Computed values

Ge2PbC3 (P3m1, no. 156) / MACE-MPA-0 (machine-learned potential) (remark: doubtful: it relaxed to a cell whose proportions differ from the given one's by over 8%; without LO-TO splitting) / maximum zone-center phonon frequency (no LO-TO splitting) 985 1/cm
BaCa2P2 (Cmc21, no. 36) / DFT-PBEsol / formation enthalpy -1.10 eV atom⁻¹